compound; system; method; remark; log10 of the net rate per site in s⁻¹ at 150 °C, for this reaction in the absence of competing ones; log10 of the net rate per site in s⁻¹ at 250 °C, for this reaction in the absence of competing ones; log10 of the net rate per site in s⁻¹ at 350 °C, for this reaction in the absence of competing ones; log10 of the net rate per site in s⁻¹ at 450 °C, for this reaction in the absence of competing ones
amorphous SiO2 with 4.1 OH per 100 Å² of surface; "reaction C5H13O3Si* + H* → C5H14O3Si at a full inhibitor layer of trimethoxy(propyl)silane (bound by Si(nPr)(OMe)3 + H* → SiC5H13O2* + CH4O; 2.8 per nm²), cell footprint 1.45 nm²"; transition-state theory on ωB97M-V//r²SCAN+rVV10; "r2SCAN+rVV10 missed its lab check on layers' densities and losses; a higher saddle may lie on the way; one patch of a glass that a learned potential made; the loss may only thin the layer; the slab has a lower form; with estimated vibrations"; -31.2; -22.9; -17.2; -13.1